DFT results

1. In1 N3 Sc1 Y1 in P3m1, trigonal, neutral V_In defect, relative to the pure elements, supercell of 24 atoms: AM05 (remark: doubtful: it includes the strain energy of another functional's geometry) formation energy 5.15 eV
2. Al7 Ni1 in P-1, triclinic, neutral V_Al defect (next to 11 Al and 1 Ni), cell size N_atoms = 32: DFT (PBEsol) average outward relaxation of the first-neighbor shell around the defect -0.055 Å, largest displacement of a host atom 0.324 Å
3. Ag (silver), film with its surfaces parallel to the (0001) planes, film thickness ~7 Å: DFT (PBE) density of states within about 0.2 eV of the Fermi energy 0.302 states/eV per atom
4. Cd1 Mn1 O6 Ti2 in Pc, monoclinic: DFT (PBEsol) (remark: not the ground state) highest spin moment of any atom 3.947 Bohr magnetons
5. (100)-oriented Re1 Si4 Ta1 surface in C2/m, monoclinic, slab thickness = 4.0 Å: DFT (PBE) average nearest-neighbor distance 2.567 Å, film thickness (nucleus to nucleus) 2.541 Å, minimum interatomic distance 2.539 Å
6. CdI2-type magnesium iodide, freestanding sheet, 2-layer: PBE+D3(BJ) calculated E_gap 3.61 eV
7. Mg1 O2 Zn1 in P-6m2, hexagonal, Cu_Mg defect, 1 in every 8 substituted: DFT (PBEsol) a-axis lattice constant 3.487 Å, lattice parameter c 4.250 Å, average distance from the dopant site to its 5 nearest neighbors 2.056 Å, change in cell volume per atom -0.067 %
8. As2 K2 S6 Sn1 in P-3, trigonal, neutral V_As defect, cell size N_atoms = 33: DFT (PBE) average outward relaxation of the first-neighbor shell around the defect -0.716 Å, largest displacement of a host atom 1.892 Å